AlN in P63/mmc / DFT-PBE (remark: doubtful: it includes the strain energy of another functional's geometry) / formation energy from the elements -0.82 eV/atom [lab value: AlN (hexagonal, P63mc): formation enthalpy -318.6 kJ/mol]